PBEsol predicts that hexagonal C₂Nb₄PS (P6̄m2) has a volume of 13.3 Å³/atom.
MACE-MPA-0 (machine-learned potential) gives Zr6BSi2 (P-62m) (remark: without LO-TO splitting) a top optical phonon of 274 cm-1.
MACE-MPA-0 (machine-learned potential) gives BaLa2Ru (R3m) a volume of 39.5 Å³/atom.
MACE-MPA-0 (machine-learned potential) gives Al2BNP2 (Cm) a lowest optical phonon at the zone centre (negative if imaginary) of 171.8 cm⁻¹.
r2SCAN predicts that monoclinic AgCd₂GaSSe₃ (Cm) has a calculated band gap of 1.02 eV.
r2SCAN+D3(BJ) predicts that Ag4S3 (I41/amd) has a volume of 23.7 Å³/atom.
PBEsol gives orthorhombic CaMn₂O₅ (Pmmn) a density of 4.238 g/cm³, a mean distance to the nearest neighbour of 1.844 Å, a lattice constant a of 3.633 Å, a lattice constant b of 11.28 Å, a lattice constant c of 4.396 Å and a mean distance from the Mn site to its first shell of neighbours of 1.697 Å.
HSE06 predicts that rhombohedral AsGa₂In₃Sb₄ (R3m) (-0.75% uniaxial deformation along [0001]) has a calculated band gap of 0.16 eV.